Simulation summary

1. clean Mo(110), surface Mo atom (bonded to 10 Mo, and to Mg of the adsorbate; 0.1 Å below the adsorbate-free surface's top heavy atom; one of 2 alike) beside intact adsorbed MgCp2, at a coverage of 0.89/nm²: PBEsol ΔSCF on r2SCAN+rVV10 geometries (remark: its lab check passed, but had no case like this; partly dissociated, with a bond stretched by over 18%) Mo 3d5/2 core-level binding energy relative to E_F (calibrated against one experimental peak) 227.46 eV, Mo 3d5/2 BE shift from the substrate signal -0.43 eV